crystal & space group & case & theory & remark & result \\
\hline
gaseous ZnF2 & - & at 10 Pa with 100 Pa N2 as the bath gas & unimolecular rate theory on PBE0-D3(BJ) & the same calculation in ωB97M-V missed its lab check on main-group rates & log10 of an upper bound on the total one-step unimolecular decomposition rate in s⁻¹ (100 °C) -55.6; log10 of an upper bound on the total one-step unimolecular decomposition rate in s⁻¹ (200 °C) -41.5; log10 of an upper bound on the total one-step unimolecular decomposition rate in s⁻¹ (300 °C) -32.4; log10 of an upper bound on the total one-step unimolecular decomposition rate in s⁻¹ (400 °C) -26.1 \\
4H-SiC & P63mc & (As_Si + H_i) complex, 4H polytype, charge +1, spin 1/2, on the quasi-cubic site of Si, about Cs symmetry, nucleus: Si with 4 C at 1.87 Å and 1 H at 1.94 Å, 3.26 Å from the atom with the most spin & DFT-HSE06 & this charge is never the stable one; the isotropic part lacks core polarization & principal ²⁹Si hyperfine value (smallest in size) -40.4 MHz; principal ²⁹Si hyperfine value (middle in size) -41.1 MHz; principal ²⁹Si hyperfine value (largest in size) -49.3 MHz \\
a rearranged form of amorphous Al2O3 with OH, after adsorbing 1.8 HCl per nm² & - & 1.11 nm² cell & HSE06//r2SCAN+rVV10 & a rebuilt layer, which a real surface needn't reach; one patch of a glass that a learned potential made & highest occupied level of the slab's upper half (relative to vacuum) -7.37 eV; lowest unoccupied level of the slab's upper half (relative to vacuum) -2.02 eV \\
gas-phase reaction Hf(OiPr)4 → HfH(OiPr)3 + Me2CO & - & - & ωB97M(2)//PBE0-D3(BJ) & not checked against measurements; the saddle lies below the separated products & activation enthalpy at 298 K (one step) 180.4 kJ/mol \\